1. V_O near the a-HfO2/a-SiO2 interface, model 2, 5.3 Å into the amorphous SiO2 from interface 1, total charge 0, reaction: Si-Si + a free H atom → Si• + H-Si, or a bridge of H: HSE06 + transition-state theory with a kT/h prefactor (remark: one path at one site in one model; not checked against measurements) log10 k_r (s⁻¹, ZPE-corrected, T = 125 °C) -7.2, log10 k_r (s⁻¹, ZPE-corrected, T = 400 °C) 1.2